Computed values

CrFe₅Cu₂ [I4/mmm, tetragonal] | MACE-MPA-0 (machine-learned potential) | c11 140.8 GPa | c12 161.2 GPa | c13 100.3 GPa | c33 166.4 GPa | c44 97.17 GPa
CdZnSSe [P2/m] | SOGGA11 | formation energy per atom -0.5 eV atom⁻¹
MgAu₂SiSe₄ [I4̄2m, tetragonal] | PET-OMAD-S (machine-learned potential) | V/N 24 Å^3/atom
UMn₄Al₈ [I4/mmm, tetragonal] | r2SCAN+SOC (remark: doubtful) | electronic DOS in a window of about ±0.4 eV centered on the Fermi energy 0.609 states/eV per atom | maximum site-projected spin moment 2.690 μ_B | largest orbital moment magnitude on any atom 1.137 μ_B